First-principles data

rhombohedral Ta2Nb2WB5 (space group R-3m, rhombohedral) was studied in PET-OMat-S (machine-learned potential), where its second-order elastic constant C44 equals 195.6 GPa, its polycrystalline Poisson's ratio ν (Hill average) equals 0.240, its speed of sound (longitudinal, polycrystalline) equals 6.508 km s⁻¹, its vt (polycrystal) equals 3.808 km s⁻¹ and its Debye temperature derived from elastic moduli equals 549.1 K.
tetragonal Pb2Ga (space group I4/mmm, tetragonal) was studied in MACE-MPA-0 (machine-learned potential), where its second-order elastic constant C44 equals 12.77 GPa, its polycrystalline Poisson's ratio ν (Hill average) equals 0.412, its speed of sound (longitudinal, polycrystalline) equals 2.297 km s⁻¹, its vt (polycrystal) equals 0.887 km s⁻¹ and its Debye temperature derived from elastic moduli equals 99.08 K.
Within AM05, cubic Ir3Ga (space group Pm-3m, cubic) is found to have a second-order elastic constant C44 of 153.3 GPa, a polycrystalline Poisson's ratio ν (Hill average) of 0.354, a speed of sound (longitudinal, polycrystalline) of 4.815 km s⁻¹, a vt (polycrystal) of 2.286 km s⁻¹ and a Debye temperature derived from elastic moduli of 317.5 K.
Within PET-OMAD-S (machine-learned potential), tetragonal Y2InN3 (space group I4/mmm, tetragonal) is found to have a second-order elastic constant C44 of 102.6 GPa, a polycrystalline Poisson's ratio ν (Hill average) of 0.231, a speed of sound (longitudinal, polycrystalline) of 6.644 km s⁻¹, a vt (polycrystal) of 3.929 km s⁻¹ and a Debye temperature derived from elastic moduli of 540.4 K.
trigonal TiNbWN3 (space group P3m1, trigonal) was studied in SevenNet-0 (machine-learned potential), where its second-order elastic constant C44 equals 98.32 GPa, its polycrystalline Poisson's ratio ν (Hill average) equals 0.402, its speed of sound (longitudinal, polycrystalline) equals 6.248 km s⁻¹, its vt (polycrystal) equals 2.530 km s⁻¹ and its Debye temperature derived from elastic moduli equals 390.9 K.
rhombohedral Al4NP2As (space group R3m, rhombohedral) was studied in PET-OMat-S (machine-learned potential), where its second-order elastic constant C44 equals 38.42 GPa.
Within MACE-MPA-0 (machine-learned potential), trigonal Zn3HgSeSTe2 (space group P3m1, trigonal) is found to have a second-order elastic constant C44 of 13.79 GPa.
Within SevenNet-0 (machine-learned potential), tetragonal Mg6InSn (space group P4/mmm, tetragonal) is found to have a second-order elastic constant C44 of 5.32 GPa, a polycrystalline Poisson's ratio ν (Hill average) of 0.414, a speed of sound (longitudinal, polycrystalline) of 3.713 km s⁻¹, a vt (polycrystal) of 1.423 km s⁻¹ and a Debye temperature derived from elastic moduli of 169.5 K.
Within SevenNet-l3i5 (machine-learned potential), trigonal Ga4Al2N3As3 (space group P3m1, trigonal) is found to have a second-order elastic constant C44 of 27.52 GPa.
Within SevenNet-l3i5 (machine-learned potential), rhombohedral TaVS2 (space group R-3m, rhombohedral) (remark: doubtful: it relaxed to a cell whose proportions differ from the given one's by over 8%) is found to have a second-order elastic constant C44 of 41.95 GPa, a polycrystalline Poisson's ratio ν (Hill average) of 0.369, a speed of sound (longitudinal, polycrystalline) of 5.144 km s⁻¹, a vt (polycrystal) of 2.345 km s⁻¹ and a Debye temperature derived from elastic moduli of 322.1 K.
cubic LaIn3 (space group Pm-3m, cubic) was studied in PBE, where its second-order elastic constant C44 equals 30.06 GPa, its polycrystalline Poisson's ratio ν (Hill average) equals 0.265, its speed of sound (longitudinal, polycrystalline) equals 3.460 km s⁻¹, its vt (polycrystal) equals 1.958 km s⁻¹ and its Debye temperature derived from elastic moduli equals 214.6 K. In the lab, LaIn3 (Pm-3m) shows a Debye temperature of 170 K (AuCu3 type, calorimetric, fit to heat capacity over 7-300 K).
Within MACE-MPA-0 (machine-learned potential), Sr3Nb2TiO9 (space group P-3m1) is found to have a second-order elastic constant C44 of 97.90 GPa.
trigonal Ga3PAs2 (space group P3m1, trigonal) (on the lattice of In3PAs2) was studied in GFN1-xTB (tight binding), where its second-order elastic constant C44 equals 22.65 GPa, its polycrystalline Poisson's ratio ν (Hill average) equals 0.159, its speed of sound (longitudinal, polycrystalline) equals 3.861 km s⁻¹, its vt (polycrystal) equals 2.459 km s⁻¹ and its Debye temperature derived from elastic moduli equals 266.6 K.
Within LDA, GeO2 (space group P41212) is found to have a second-order elastic constant C44 of 45.40 GPa.
trigonal Ge3C (space group P-3m1, trigonal) was studied in PET-OMat-S (machine-learned potential), where its second-order elastic constant C44 equals 41.11 GPa.
Within MACE-MPA-0 (machine-learned potential), rhombohedral ordered Zr0.5Hf0.5O2 (space group R-3m, rhombohedral) (on the lattice of ZrTiO4) is found to have a second-order elastic constant C44 of 182.9 GPa, a polycrystalline Poisson's ratio ν (Hill average) of 0.345, a speed of sound (longitudinal, polycrystalline) of 7.337 km s⁻¹, a vt (polycrystal) of 3.571 km s⁻¹ and a Debye temperature derived from elastic moduli of 546.7 K.
rhombohedral In5Al2P5Sb2 (space group R3m, rhombohedral) was studied in PET-OMat-S (machine-learned potential), where its second-order elastic constant C44 equals 24.83 GPa, its polycrystalline Poisson's ratio ν (Hill average) equals 0.280, its Vickers hardness (empirical model) equals 4.207 GPa, its speed of sound (longitudinal, polycrystalline) equals 4.527 km s⁻¹, its vt (polycrystal) equals 2.502 km s⁻¹ and its Debye temperature derived from elastic moduli equals 275.4 K.
Within PET-OMat-S (machine-learned potential), trigonal In2Ga2As3Bi (space group P3m1, trigonal) is found to have a second-order elastic constant C44 of 17.38 GPa, a polycrystalline Poisson's ratio ν (Hill average) of 0.319, a speed of sound (longitudinal, polycrystalline) of 3.403 km s⁻¹, a vt (polycrystal) of 1.754 km s⁻¹ and a Debye temperature derived from elastic moduli of 190.3 K.
calcite-type AlBO3 (space group R-3c) was studied in PET-OMat-S (machine-learned potential), where its second-order elastic constant C44 equals 93.10 GPa, its polycrystalline Poisson's ratio ν (Hill average) equals 0.240, its speed of sound (longitudinal, polycrystalline) equals 10.24 km s⁻¹, its vt (polycrystal) equals 5.993 km s⁻¹ and its Debye temperature derived from elastic moduli equals 983.5 K.
Within MACE-MPA-0 (machine-learned potential), trigonal In2AlNAs2 (space group P3m1, trigonal) is found to have a second-order elastic constant C44 of 21.78 GPa.
tetragonal Ca2CdSnS4 (space group P4/mmm, tetragonal) was studied in PET-OMAD-S (machine-learned potential), where its second-order elastic constant C44 equals 20.63 GPa, its polycrystalline Poisson's ratio ν (Hill average) equals 0.278, its speed of sound (longitudinal, polycrystalline) equals 5.059 km s⁻¹, its vt (polycrystal) equals 2.805 km s⁻¹ and its Debye temperature derived from elastic moduli equals 332.0 K.
rock salt titanium(III) nitride (on the lattice of GaN) was studied in WC, where its second-order elastic constant C44 equals 165.9 GPa, its polycrystalline Poisson's ratio ν (Hill average) equals 0.217, its speed of sound (longitudinal, polycrystalline) equals 9.832 km s⁻¹, its vt (polycrystal) equals 5.912 km s⁻¹ and its Debye temperature derived from elastic moduli equals 915.0 K. When unstrained TiN (Fm-3m) is measured, the Poisson's ratio is 0.23 (298 K), the longitudinal speed of sound is 9.4 km/s (Brillouin scattering) and the transverse speed of sound is 5.72 km/s (Brillouin scattering). When unstrained TiN (cubic, Fm-3m) is measured, the C44 is 163 GPa. When unstrained TiN (rock-salt (B1), Fm-3m) is measured, the Debye temperature is 636 K.
bcc wolfram was studied in r2SCAN, where its second-order elastic constant C44 equals 147.5 GPa, its polycrystalline Poisson's ratio ν (Hill average) equals 0.292, its speed of sound (longitudinal, polycrystalline) equals 5.293 km s⁻¹, its vt (polycrystal) equals 2.867 km s⁻¹ and its Debye temperature derived from elastic moduli equals 380.3 K. In the lab, it shows a C44 of 160 GPa (bcc), a Poisson's ratio of 0.28 (bcc), a longitudinal speed of sound of 5221 m/s (293 K, annealed), a transverse speed of sound of 2.9 km/s and a Debye temperature of 400 K (low-temperature value).
trigonal GaAl2P2Sb (space group P3m1, trigonal) was studied in MACE-MPA-0 (machine-learned potential), where its second-order elastic constant C44 equals 32.15 GPa, its polycrystalline Poisson's ratio ν (Hill average) equals 0.299, its Vickers hardness (empirical model) equals 5.191 GPa, its speed of sound (longitudinal, polycrystalline) equals 5.741 km s⁻¹, its vt (polycrystal) equals 3.076 km s⁻¹ and its Debye temperature derived from elastic moduli equals 357.5 K.
fcc copper was studied in r2SCAN, where its second-order elastic constant C44 equals 92.12 GPa, its polycrystalline Poisson's ratio ν (Hill average) equals 0.343, its speed of sound (longitudinal, polycrystalline) equals 5.113 km s⁻¹, its vt (polycrystal) equals 2.502 km s⁻¹ and its Debye temperature derived from elastic moduli equals 371.5 K. As measured, Cu (Fm-3m) has a C44 of 75 GPa (single crystal, 300 K), a Poisson's ratio of 0.343 (A1 (fcc)), a longitudinal speed of sound of 4560 m/s, a transverse speed of sound of 2270 m/s (298 K, rolled) and a Debye temperature of 345 K (calorimetric).
Within PET-OMAD-S (machine-learned potential), trigonal HfV2TaN4 (space group P3m1, trigonal) is found to have a second-order elastic constant C44 of 131.7 GPa, a polycrystalline Poisson's ratio ν (Hill average) of 0.275, a speed of sound (longitudinal, polycrystalline) of 6.709 km s⁻¹, a vt (polycrystal) of 3.738 km s⁻¹ and a Debye temperature derived from elastic moduli of 582.3 K.
Within PBE+D3(BJ), rhombohedral InSbSe2Te (space group R3m, rhombohedral) is found to have a second-order elastic constant C44 of 14.31 GPa and a polycrystalline Poisson's ratio ν (Hill average) of 0.298.
Within MACE-MPA-0 (machine-learned potential), Co2Ni3Si10 (space group I4/mmm) is found to have a second-order elastic constant C44 of 85.31 GPa, a polycrystalline Poisson's ratio ν (Hill average) of 0.347, a speed of sound (longitudinal, polycrystalline) of 7.490 km s⁻¹, a vt (polycrystal) of 3.623 km s⁻¹ and a Debye temperature derived from elastic moduli of 512.9 K.
Within MACE-MPA-0 (machine-learned potential), tetragonal TiNbSi4 (space group I4/mmm, tetragonal) is found to have a second-order elastic constant C44 of 83.78 GPa.
In2GaAlAs4 (space group P-42m) (on the lattice of In2GaAlSb4) was studied in MACE-MPA-0 (machine-learned potential), where its second-order elastic constant C44 equals 25.99 GPa, its polycrystalline Poisson's ratio ν (Hill average) equals 0.094, its speed of sound (longitudinal, polycrystalline) equals 3.501 km s⁻¹, its vt (polycrystal) equals 2.343 km s⁻¹ and its Debye temperature derived from elastic moduli equals 238.0 K.
Within EAM (force field), tetragonal Fe4PtNi3 (space group I4/mmm, tetragonal) is found to have a second-order elastic constant C44 of 96.19 GPa.
Within GFN1-xTB (tight binding), SiSn (space group P3m1) is found to have a second-order elastic constant C44 of 17.74 GPa, a polycrystalline Poisson's ratio ν (Hill average) of 0.343, a Vickers hardness (empirical model) of 3.179 GPa, a speed of sound (longitudinal, polycrystalline) of 4.447 km s⁻¹, a vt (polycrystal) of 2.177 km s⁻¹ and a Debye temperature derived from elastic moduli of 241.3 K.